## bare WC(0001), ending in W, etch step CH3F(g) → CH2 (on 3 W) + F (on 1 W) + H (on 3 W) (CH3F breaking its C-F bond), 0.88 nm² cell
RPBE//r2SCAN+rVV10 results
remark: not checked against measurements
adsorption energy before reaction (negative if bound): 0.12 eV
reaction energy (from the separated reactants to the product): -1.76 eV

## gas-phase dissociative ionization e⁻ + AlMe2(OMe) → AlMe(OMe)⁺ + CH3 + 2 e⁻
B2GP-PLYP-D3(BJ)//ωB97X-D3(BJ) results
remark: not checked against measurements
thermochemical threshold energy at 0 K: 9.76 eV

## hydroxylated α-Al2O3(0001) (15.3 bridging OH/nm²), surface O atom (bonded to 2 Al, and to In of the adsorbate; accepting an H bond from O; level with the adsorbate-free surface's top heavy atom) beside the adsorbed product of the step O-H* + InMe3 → O-InMe2* + CH4, coverage 0.73 per nm²
r2SCAN on r2SCAN+rVV10 geometries results
remark: the product may have lower forms
Bader charge of O (ground state): -1.51 e
Bader charge of O (with the core hole, counting its charge): -0.88 e

## gas-phase dissociative ionization e⁻ + Fe(C4H6)(CO)2 → Fe(CO)2 + 1,3-C4H6⁺ + 2 e⁻, ligand: butadiene
PBE0-D3(BJ)//ωB97X-D3(BJ) results
remark: not checked against measurements; a ground state's spin is unsure
thermochemical threshold energy at 0 K: 10.73 eV

## low-density non-crystalline InGaZnO4 (mass density 4.75 g/cm³), In atom (bonded to 5 O at 2.05 to 2.19 Å), defect-free, quenched sample 1
LAK on r2SCAN geometries results
remark: such values missed their lab check, which had only other elements; a learned potential made the glass
quadrupole coupling C_Q of ¹¹⁵In: 326 MHz

## gaseous SbH3, name: antimony trihydride
ωB97X-D3(BJ) results
Sb-H distance (center to ligand): 1.700 Å
H-Sb-H angle: 92 degrees

## wurtzite gallium(III) nitride, Ta_i defect, in its lowest form at each charge
r2SCAN meta-GGA results
remark: the same atoms are lower as another defect; not checked against measurements
lowest principal value of the elastic dipole (positive if it expands the crystal) (charge +2, Fermi level at the valence band top): 23.8 eV
middle principal value of the elastic dipole (positive if it expands the crystal) (charge +2, Fermi level at the valence band top): 29.9 eV
highest principal value of the elastic dipole (positive if it expands the crystal) (charge +2, Fermi level at the valence band top): 32.4 eV

## silicon (Si) [Fd-3m], Pb substituting for Si at the Lomer dislocation, Burgers vector 1/2⟨110⟩, line along ⟨110⟩, glide plane (001), core structure: 5/7 ring, one defect per 15.4 Å of line
dielectric-dependent r2SCAN hybrid on r2SCAN geometries results
remark: the same calculation in r2SCAN missed its lab check; the crystal between the cell's cores is strongly sheared
binding energy to the dislocation (positive if they attract, charge 0): 1.26 eV

## RuAl(110) (clean surface), surface Ru atom (bonded to H, 6 Al and 4 Ru; level with the adsorbate-free surface's top heavy atom; one of 2 alike) beside reacted GeH4 (split into GeH2 (on Ru) and 2 × H (on Ru)), coverage 1.00 per nm²
RPBE ΔSCF on r2SCAN+rVV10 geometries results
remark: its lab check passed, but had no case like this; other products may be lower
core-level Ru 3d5/2 binding-energy shift (relative to the substrate's own line): -0.03 eV

## gas-phase reaction Ir(iPr-amd)(chd) + NH3 → Ir(NH2)(chd) + HiPr-amd, chd: 1,3-cyclohexadiene, iPr-amd: N,N'-diisopropylacetamidinato
CCSD(T)//PBE0-D3(BJ) results
remark: not checked against measurements
reaction enthalpy at 298 K: 106.6 kJ/mol

## one Cr atom on free-standing graphene with a divacancy whose 4 rim atoms each carry one H, at the transition state for passing through
r2SCAN+rVV10 results
distance from the sheet's mid-plane: 1.07 Å
Bader charge of Cr: 1.01 e
Hirshfeld moment of Cr: 3.72 μB
net spin moment: 4 μB
shortest Cr-H distance: 1.89 Å
shortest Cr-C distance: 2.02 Å

## vacuum-separated HfO2 (100) slab containing 5 cation planes and constructed from the antipolar orthorhombic structure (space group Pbca), indexed on a 10.0 × 5.2 × 5.0 Å cell, bare
r2SCAN+rVV10 results
remark: not checked against measurements
mean cation Bader charge in cation layer 1 (counted from the face with the higher vacuum level): 2.57 e
mean cation Bader charge in cation layer 2 (counted from the face with the higher vacuum level): 2.65 e
mean cation Bader charge in cation layer 3 (counted from the face with the higher vacuum level): 2.66 e
mean cation Bader charge in cation layer 4 (counted from the face with the higher vacuum level): 2.64 e
mean cation Bader charge in cation layer 5 (counted from the face with the higher vacuum level): 2.59 e

## isolated neutral Na–Rh atom pair, lowest electronic state found, relative to the separate atoms
scalar-relativistic Hartree-Fock results
remark: not checked against measurements
interaction energy (1.8 Å apart): 3.572 eV
interaction energy (2 Å apart): 1.736 eV
interaction energy (2.2 Å apart): 0.760 eV
interaction energy (2.4 Å apart): 0.225 eV

## WAl5 (10-10) [P6_322], outer planes as cut: Al4/Al3W/Al3W/Al4 at depths of 0.0/1.4/2.8/4.2 Å
RPBE//rev-vdW-DF2 results
remark: not checked against measurements
work function: 3.73 eV

## rupture of the Ti–N bond of Ti(OH)3-NHTi(OH)3 (a molecular model of the oxidised surface of titanium nitride) by the HF2⁻ anion in water, 3 further explicit waters, etchant at 1 mol/L, a path on which the metal first binds the new group
ωB97M-V/SMD//B3LYP-D4 results
remark: this method missed its lab check; includes the metal's uptake of water; the metal may hold too few waters; forms with a further bridge, which can be much lower, were left out
electronic energy of the reactant complex relative to the separated reactants: -73.2 kJ/mol
electronic energy of the first transition state relative to the separated reactants (Ti-F forms): -63.5 kJ/mol
electronic energy of the first intermediate relative to the separated reactants (with the bond whole and a new group other than water on the metal): -130.8 kJ/mol
electronic energy of the second transition state relative to the separated reactants (Ti-F forms): -115.4 kJ/mol
electronic energy of the second intermediate relative to the separated reactants (with the bond whole and a new group other than water on the metal): -170.2 kJ/mol
electronic energy of the third transition state relative to the separated reactants (Ti-N breaks): -120.4 kJ/mol

## zinc-blende indium(III) arsenide, Ge_In defect
r2SCAN+rVV10 results
Bader charge of the Ge atom (defect charge +1): 0.55 e